Computed values

With DFT (r2SCAN), we obtain for Co4GdSn6 in I-42m a calculated band gap of 0.00 eV.
With DFT (r2SCAN), we obtain for CrIn3O6 in R-3 a shear modulus of 72 GPa and a Young's modulus of 190 GPa.
With DFT (r2SCAN), we obtain for the (310) surface of OTi3Zn2 in P4132 a surface energy of 1.94 J/m2.
With r²SCAN+D4, we obtain for C6O3N6 in P21 a density of 1.75 g/cm³ and an energy above competing phases of 742 meV/atom.